Calculated properties

Q: What does r2SCAN+rVV10 give for the reaction MoOCl4 → MoOCl3* + Cl* at a full inhibitor layer of acetic acid (bound by AcOH → C2H3O2* + ½ H2; 7.4 per nm²), less one molecule per cell, on bare W(110) (1.48 nm² cell) (remark: the inhibitors move aside, over an unknown barrier)?
A: The partial charge of the reacting W atom at the transition state from Bader analysis is 0.27 e, the partial charge of the reacting Mo atom at the transition state from Bader analysis is 2.08 e and the partial charge of the reacting Cl atom at the transition state from Bader analysis is -0.61 e.